Simulation summary

With HSE06 ΔSCF on r²SCAN geometries, we obtain for a Ga atom (with a share of the trapped electrons; neighbours O at 1.88, 1.94 and 1.97 Å; nearest metal Zn at 2.44 Å; 1.76 Å from the defect) at an O vacancy (charge 0; the missing O was bonded to 1 In, 1 Ga and 2 Zn; nearest metals Zn at 1.7 Å, Ga at 1.8 Å, Zn at 2.3 Å, In at 2.4 Å and Zn at 2.9 Å) in amorphous InGaZnO₄ quenched at 3 K/ps (remark: not checked against measurements; a learned potential made the glass) a core-electron binding energy shift ΔCEBE of Ga 2p from the Ga mean in the defect-free film of -0.19 eV. With harmonic transition-state theory on r²SCAN+rVV10//rev-vdW-DF2, we obtain for the reaction Hf(N(CH3)2)* + H* → Hf* + HN(CH3)2* on Si-terminated HfSi(210) (axes b < c < a) (remark: the same calculation in rev-vdW-DF2 missed its lab check on barriers; a lower minimum lies just before the saddle; only an estimate, as no saddle converged) a lg(kf/s⁻¹) at 200 °C, site-normalised, unit coverages of -3.4, a lg(kf/s⁻¹) at 300 °C, site-normalised, unit coverages of -0.5 and a lg(kf/s⁻¹) at 400 °C, site-normalised, unit coverages of 1.5. Calculations on the reaction AlBr2I* → AlBrI* + Br* on Al/Sc-terminated Al3Sc(111) with rev-vdW-DF2 yield a d(Al–Br) at the transition state for the bond being cleaved of 3.31 Å, a TS imaginary mode frequency with a frozen slab (absolute value) of 36 cm-1, a q_Bader(ads) at the TS of -1.19 e and a ΔZPE‡ (forward) of -0.01 eV. With ωB97M-V//r²SCAN+rVV10, we obtain for the reaction Al* + 3 F* + 3 Hacac(g) → Al vacancy + Al(acac)3(g) + 3 HF(g) at a top Al atom (originally bonded to 2 O and 2 F) on a-Al₂O₃ with an areal fluorine density of 7.2×10¹⁴ cm⁻² (1.11 nm² supercell) (remark: r2SCAN+rVV10 missed its lab check on which materials etch; one patch of a glass that a learned potential made; the surface is metastable, as it has a lower form) an overall reaction energy per removed atom of 1.82 eV. With PBEsol (partly with r²SCAN force constants) + T-matrix and Boltzmann transport, we obtain for a vacancy on Sn's site in rutile SnO2 [P42/mnm] (charge -4, no free-carrier scattering, 1e20 defects/cm³, 300 K, relaxation-time approximation) (remark: the same calculation in r2SCAN missed its lab check on dopants that give free carriers; the defect's scattering is probably a little low; the change in the bonds probably reaches beyond the atoms calculated; a lower structure may have been missed; this charge state may not be the stable one) a vibrational frequency below which modes carry 50% of the phonon heat flux of 2.3 THz and a cutoff phonon mean free path for 50% accumulation of κ_lat of 39 nm. With r²SCAN+rVV10, we obtain for a loss peak (mostly the Si-H stretch of SiH bonded to three Si) in the infrared difference spectrum (after less before, reacting groups only, field normal to the surface, 20 cm-1 line width) of the step SiH3CH3(g) → SiH2CH3* + H* (at two bonded surface atoms (bare Si and bare Si)) on otherwise H-covered Si(110) (1.3 nm² cell) (remark: not checked against measurements; this method's intensities are noisy on Si and Ge, and weak ones by twofold or more; the product may have lower forms) an infrared (IR) absorption intensity lost per simulation cell, as for one line of the same height of 4.8 km/mol. With r2SCAN, we obtain for an O atom (bonded to 1 In and 3 Zn; 3.42 Å from the defect) at interstitial H (charge -1; as H on metal; nearest metals Zn at 1.6 Å, In at 2.0 Å, Zn at 2.3 Å, Zn at 2.8 Å and In at 3.3 Å) in amorphous In-Zn mixed oxide with a molar In-to-Zn ratio of 1:2 (remark: such values missed their lab check; a learned potential made the glass; usually not the lowest form at this charge) a ¹⁷O QCC (C_Q) of -2.44 MHz and an asymmetry parameter of the nuclear quadrupole interaction of 0.50. With r2SCAN, we obtain for heavily Sn-doped 4H-SiC (P6_3mc) with 2.78% substitution on the Si sublattice (1.3×10²¹ cm⁻³) (charge-neutral periodic doping, hexagonal site bonded to 4 carbon atoms, cell fixed to the undoped r2SCAN lattice, dopant site symmetry 3m, no spin-orbit interaction) (remark: not checked against measurements; another form is close in energy, and other methods may prefer it) a doping-induced shift of the lowest level of the split conduction band edge of 0.004 eV, a lowest-sublevel spectral weight of the split conduction band minimum (CBM) of 91 %, a doping-induced energy shift of the second level from the bottom of the split CB edge manifold of 0.179 eV and an unfolded spectral weight of the second-lowest component of the split conduction band minimum of 7 %. With ωB97M-V/SMD//B3LYP-D4, we obtain for the aqueous reaction with reactants H₂O and GeF(GeH₃)₃ and products GeH₄ and GeF(OH)(GeH₃)₂ (purely implicit solvation in pure water, undissociated molecules at 1 M) (remark: checked against only a few measurements) a free-energy change ΔG from reactants to products at 25 °C of -13.1 kJ mol⁻¹ and a ΔE_rxn (electronic) of 5.3 kJ mol⁻¹. Calculations on an unsupported (0001) nanosheet of 2 cation layers taken from the wurtzite polymorph of ZnO (P6_3mc) (2×2 supercell, 2 F⁻ adsorbed on the positive surface and as many H⁺ on the negative surface per 36 Å² cell) with r²SCAN+rVV10 (remark: not checked against measurements) yield a layer-averaged bond length for cation layer 1 (layer 1 at the positive polar face) of 2.021 Å and a layer-averaged bond length for cation layer 2 (layer 1 at the positive polar face) of 1.962 Å. With PBE0-D3(BJ)/SMD//B3LYP-D4, we obtain for the wet-etch step in which aqueous NH₂O⁻ breaks the Si-O bond of the SiO₂ cluster model SiF₃-OSiH₃ (associative attack at 1 molar etchant, with 3 more water molecules included explicitly) (remark: this method missed its lab check) a ΔG‡ of TS4 measured from the separated reactants (Si–O bond-forming step, 25 °C) of -37.0 kJ mol⁻¹, a ΔG of adduct intermediate IM4 with respect to the separate reactants at 25 °C of -65.8 kJ mol⁻¹, a Gibbs energy of the fifth transition state relative to the separated reactants (Si-O breaks and H transfer, 25 °C) of -21.9 kJ/mol and a ΔG of the product complex vs. separated reactants (25 °C) of -59.8 kJ mol⁻¹. Calculations on the hafnium vacancy in ferroelectric orthorhombic HfO₂ (charge -3, spin 1/2, about C1 symmetry, nucleus: Hf with 7 O at 2.00 to 2.27 Å, 2.12 Å from the atom with the most spin) with r²SCAN on HSE06 geometries (remark: this charge is never the stable one; the electron may be partly the host's own) yield a net unpaired spin inside the atomic Voronoi polyhedron of -0.010 electrons. Calculations on a surface F atom (bonded to 3 Ti; level with the surface's top heavy atom; one of 12 alike) of TiN(111), with a full layer of F in the places of the next N with PBEsol ΔSCF on r²SCAN+rVV10 geometries (remark: its lab check passed, but had no case like this; an idealized termination) yield a F 1s core-electron binding energy (CEBE) from EF on a scale anchored to one measured line of 685.89 eV. Calculations on AlFI₂ adsorbed on the Al/Ir-terminated IrAl(110) surface with RPBE//rev-vdW-DF2 (remark: the same calculation in rev-vdW-DF2 missed its lab check on binding energies; some starts fell apart, so it may be short-lived) yield a harmonic free energy of adsorption at 10 Pa and 200 °C of -0.65 eV, a harmonic free energy of adsorption at 10 Pa and 300 °C of -0.38 eV and a harmonic free energy of adsorption at 10 Pa and 400 °C of -0.12 eV. With CCSD(T)//PBE0-D3(BJ), we obtain for the gas-phase reaction Zr(OEt)4 + H2O → Zr(OH)(OEt)3 + EtOH (remark: not checked against measurements; the saddle lies below the separated products; the reactants first form a complex; the barrier from the reactants' complex may be much higher) an enthalpy of activation at 298 K (one step, relative to separated reactants) of -10.0 kJ mol⁻¹. With RPBE, we obtain for Ag(111)-supported Ag6 cluster (unreacted adsorbed state) (remark: the same calculation in r2SCAN+rVV10 missed its lab check) an energy of the heaped or upright form less the flat-lying form of 0.14 eV. With HSE06, we obtain for diffusion of interstitial lanthanum in beta-Si₃N₄ (path: the lowest for long-range travel along one line, charge +3) (remark: not checked against measurements) a lowest eigenvalue of the saddle-point elastic dipole tensor relative to the orientation-averaged ground state (positive for lattice expansion) of -2.5 eV, an intermediate principal value of the saddle-point elastic dipole tensor relative to the orientation-averaged ground state (positive = expansive) of 0.6 eV and a maximum eigenvalue of the elastic dipole difference P_saddle − ⟨Pgs⟩, with ⟨ ⟩ the average over orientations (positive = expansive) of 0.6 eV. With B3LYP-D4/C-PCM with no outer waters, we obtain for [Ta(C₂H₃O₂)₂(OH)₃](aq) (distorted pentagonal bipyramidal, singlet, ligand bound by 4 carboxyl O; ligand, in any protonation state: acetate) a highest harmonic frequency of 3818 cm-1. Calculations on the aqueous half-reaction [SnF4(OH)2]²⁻ + 2 H⁺ + 2 e⁻ ⇌ [SnF4]²⁻ + 2 H2O with r²SCAN-D4/SMD//B3LYP-D4 with no outer waters (remark: the same calculation in ωB97M-V/SMD missed its lab check; the method's mean absolute error on like measurements is 0.26 V) yield a standard electrode potential vs SHE of -0.18 V. Calculations on Se-doped wurtzite Zn₀.₆₇Mg₀.₃₃O (8.33% anion substitution) (stress-free, Zn₃₂Mg₁₆O₄₄Se₄ SQS supercell, one configuration) with HSE06 (remark: the same calculation in r2SCAN+rVV10 missed its lab check) yield an ε∞ (E ⊥ c) of 3.64 and a high-frequency relative permittivity ε∞ along c of 3.76. Calculations on the reaction Zn(C2H5)(acac)* → Zn(acac)* + C2H5* on Rh(111) (acac: acetylacetonate) with optB88-vdW//rev-vdW-DF2 (remark: the same calculation in rev-vdW-DF2 missed its lab check) yield a forward activation barrier from the adsorbed reactant of 0.01 eV and an Ea,app (from the gas-phase reactant) of -2.36 eV. With scalar-relativistic Hartree-Fock, we obtain for the isolated neutral As–Bi diatomic system (lowest-lying state found, classical elastic scattering, repulsive part of the interaction, vs. relative kinetic energy) (remark: not checked against measurements) a σMT(E = 100 eV) of 5.22 Å², a σMT(E = 300 eV) of 3.35 Å², a σMT(E = 1000 eV) of 1.91 Å² and a σMT(E = 3000 eV) of 1.04 Å². Calculations on a sulfur atom occupying a nitrogen lattice site neighboring an iron atom occupying a gallium lattice site in wurtzite GaN (charge +1, C3v symmetry, local vibrational mode: the highest of 2, mainly a stretch of Fe-S, in a phonon gap) with HSE06 at r²SCAN's lattice (remark: its lab check passed, but had no case like this) yield a ν_harm of 398 cm-1. With r2SCAN, we obtain for Mn occupying W sites at the coincidence-lattice interface of tetragonal WSi₂(110) against Ti-terminated TiN(111) (solute substitution for W at a distance of 3.4 Å from the interface plane, one solute per 0.71 nm², 4:9 surface-cell coincidence, 0.2° rotation, strain on TiN 1.2% and 0.4%) (remark: not checked against measurements; an idealized interface, with no sites tried inside the TiN) an energy change on moving the solute from a substitutional site in bulk WSi₂ to the segregation site of 0.02 eV.